Compound; Symmetry; Case; Functional; Remark; Result
beta-Si3N4; P63/m; C on Si's site next to Ge on Si's site, net spin 1 μB at charge +1 and 0 μB at charge 0, in a metastable form at charge 0; HSE06 + one-dimensional multiphonon theory; "one vibration describes it poorly; from an extrapolated curve; such values missed their lab check badly, and real capture can be far faster"; "direct multiphonon capture cross-section at 300 K (hole capture at charge 0) 3.7e-19 cm²; direct multiphonon capture cross-section at 150 K (hole capture at charge 0) 3.1e-22 cm²; direct multiphonon capture cross-section at 450 K (hole capture at charge 0) 6.3e-18 cm²; direct multiphonon capture coefficient at 300 K (hole capture at charge 0) 4.3e-12 cm³/s; activation energy of the capture cross-section near 300 K (hole capture at charge 0) 0.21 eV"
MgO; Fm-3m; Co on Mg's site, net spin 2 μB at charge +1 and 3 μB at charge 0, in a metastable form at charge +1; HISS + one-dimensional multiphonon theory with HSE06 coupling; "a lower electronic state was found; from an extrapolated curve; other routes probably dominate; such values missed their lab check badly, and real capture can be far faster"; direct multiphonon capture cross-section at 300 K (hole capture at charge 0) 5e-19 cm²